When Ca₄Zr₃O₁₀ (calcium zirconium oxide) (I4/mmm, tetragonal) (external pressure of 6 GPa) is calculated with r2SCAN, the volume per atom is 13.6 Å^3/atom.
When the Rh-Co-Ag-Cu compound RhCo₃Ag₃Cu (P4̄m2, tetragonal) (-1.5% equibiaxial strain in (110)) is calculated with PBEsol, the density of states within about 0.2 eV of the Fermi energy is 1.092 states/eV per atom, the spin polarization ratio near the Fermi energy is -68.76 %, the largest atomic spin magnetic moment is 1.764 Bohr magnetons, the energy relative to the unstrained structure is 5.321 meV per atom and the average in-plane stress (tensile positive) is -4.102 GPa.